Simulation summary

transition-state theory on rev-vdW-DF2//r2SCAN+rVV10 (no better than guessing on published processes) run on bare Si0.5Ge0.5(100), with buckled dimers (p(2×2)) versus amorphous SiO2 with 4.1 OH per nm², initial uptake of AsH3 with no inhibitor, precursor at 10 Pa (remark: this method missed its lab check on sticking probabilities; first steps on ideal surfaces, not a film's selectivity; one patch of a glass that a learned potential made; the limits are for a further step that takes 1 s or no time; the slab has a lower form; this approach missed its lab check on selectivity; uptake on bare SiGe may be too low) finished: lower limit of log10 of the uptake-rate selectivity for bare SiGe over SiO2 at 400 °C = 11.0, lower limit of log10 of the uptake-rate selectivity for bare SiGe over SiO2 at 500 °C = 7.9, lower limit of log10 of the uptake-rate selectivity for bare SiGe over SiO2 at 600 °C = 5.5, upper bound of the log10 uptake rate on bare SiGe relative to SiO2 at 400 °C = 18.7, upper bound of the log10 uptake rate on bare SiGe relative to SiO2 at 500 °C = 16.4, upper bound of the log10 uptake rate on bare SiGe relative to SiO2 at 600 °C = 14.5